DFT results

monoclinic Cs$_{2}$HgSnS$_{4}$ (C2, monoclinic) by LAK (remark: doubtful) → hole mass (harmonic mean over directions) 2.708 m_e
Mg2ZrO4 (Imma) by PBEsol (remark: doubtful) → hole mass (harmonic mean over directions) 1.782 m_e
orthorhombic Ge$_{2}$MgSe$_{2}$Te (Immm, orthorhombic) by r²SCAN+rVV10 (remark: doubtful: the gap is so narrow that the bands may be inverted) → hole mass (harmonic mean over directions) 0.103 m_e
Mg6TeS5 (Pm) by vdW-DF-cx → hole mass (harmonic mean over directions) 0.615 m_e, energy of mixing from MgS and MgTe in the R3m structure 30.75 meV/atom